First-principles data

According to SevenNet-l3i5 (machine-learned potential), intermetallic TaRu2Co (space group Pmm2) has a volume of 14 Å³ per atom.
At the OFR2 level, the indium aluminum carbide InAl2C (space group P63/mmc) (at p = 6 GPa) shows a density of electronic states g(E) within roughly 0.2 eV on either side of the Fermi level of 0.130 states/eV per atom.
At the PBEsol level, intermetallic BaSrCd2 (space group R3m) (with the lattice vectors of BaSrZn2) shows a density of electronic states g(E) within roughly 0.2 eV on either side of the Fermi level of 1.053 states/eV per atom, a mean magnitude of the group velocity on the Fermi surface of 2.596 10⁵ m/s, a G_VRH of 3.64 GPa, a VRH Young's modulus of 10.48 GPa, a single-crystal elastic constant C11 of 54.07 GPa and a single-crystal elastic constant C12 of 44.65 GPa.
At the vdW-DF3-opt1 level, intermetallic W4IrRhAl6 (space group P-3m1) shows a calculated E_gap of 0.0 eV.
According to PBEsol, Cd6S2SeTe3 (space group P3m1) (ε_[0001] = -1%, uniaxial) (remark: doubtful: the gap is so narrow that the bands may be crossed or inverted) has a calculated lowest direct band-gap energy E_dir of 0.087 eV.
According to r2SCAN+rVV10, C7H6N4O (space group P-1) has a volume of 10 Å³ per atom.
According to r2SCANh, corundum-type indium sulfide (ε_[0001] = -0.75%, uniaxial) has a calculated lowest direct band-gap energy E_dir of 1.895 eV. Experimentally, unstrained In2S3 (β, tetragonal, spinel type, I41/amd) has a smallest direct gap of 2.03 eV.
According to PBEsol, the sodium fluoride NaF5 (space group I41/amd) (at p = 5 GPa) has a median photon energy of the optical transitions of 1.421 eV.
According to r2SCAN, chalcopyrite copper indium telluride (ε_[001] = -2.25%, uniaxial) has an E(ε) − E(0) of 1.804 meV per atom and a stress along the uniaxial loading direction (positive for tension) of -0.816 GPa.
At the WC+SOC level, the calcium silver sulfide CaAg2S2 (space group P-3m1) (at p = 5 GPa) shows a reciprocal of the direction-averaged inverse hole effective mass of 0.367 m₀.
According to PET-OMat-S (machine-learned potential), intermetallic W2RuPt (space group P4/mmm) has a formation energy of -0.2 eV atom⁻¹.
According to r2SCAN, Pb6Ge4Se4TeS5 (space group Pm) has an average nearest-neighbor distance at the 6-coordinate Ge site of 2.935 Å.